{"formula": "tetragonal Cs₂AgCl₇(0 1 0) surface", "sg": "No. 139", "case": "7.6 Å thick layer", "xc": "PBEsol+D3(BJ)", "remark": "doubtful: it includes the strain energy of another functional's geometry", "surface energy [J/m²]": 0.22}
{"formula": "Cs4ClI3", "sg": "Cmmm", "xc": "DFT (r2SCAN)", "calculated widest gap near the Fermi level [eV]": 4.383, "calculated gap between filled and empty levels [eV]": 4.383}
{"formula": "monoclinic InAlSb₂", "sg": "No. 8", "case": "Si substitutional on In, sublattice concentration 1/9", "xc": "DFT (r2SCAN)", "lattice constant a [Å]": 6.423, "lattice constant b [Å]": 5.602, "lattice constant c [Å]": 6.434, "mean distance from the doped site to its 10 nearest neighbours [Å]": 3.187, "change in volume per atom [%]": -1.110}
{"formula": "tetragonal Ba₃LaO₄(1 0 0) surface", "sg": "No. 139", "case": "13.4 Å thick layer", "xc": "DFT (r2SCAN)", "density of states within about 0.2 eV of the Fermi level [states/eV per atom]": 0.309}